Simulation summary

We ran r2SCAN shifted to the HSE06 gap on F<sub>4</sub>MgZn [Pnc2] and found that its onset of direct absorption at 1 per μm is 8.39 eV, its calculated onset above band gap is 1.07 eV, its onset of direct absorption at 10 per μm is 8.94 eV, its direct absorption at 589 nm is 0.00 per μm and its efficiency of an ideal solar cell 0.5 μm thick by direct absorption is 0.0 %.